Compound & System & Method & Remark & Log10 of the uptake rate on W(110) over that on Si3N4 (150 °C) & Log10 of the uptake rate on W(110) over that on Si3N4 (250 °C) & Log10 of the uptake rate on W(110) over that on Si3N4 (350 °C) \\
\hline
bare W(110) versus amorphous Si₃N₄ with surface densities of 4.3 nm⁻² NH₂ and 4.3 nm⁻² NH & initial uptake of tetrakis(dimethylamido)hafnium after the inhibitor 1,2,4-triazole (100 Pa; a full layer wherever it stays), precursor at 10 Pa & transition-state theory on optB88-vdW//r2SCAN+rVV10 (no better than guessing on published processes) & r2SCAN+rVV10 missed its lab check on sticking probabilities; first steps on ideal surfaces, not a film's selectivity; one patch of a glass that a learned potential made; the slab has a lower form; this approach missed its lab check on selectivity; uptake on W(110) may be too high & 0.3 & 1.9 & 11.3 \\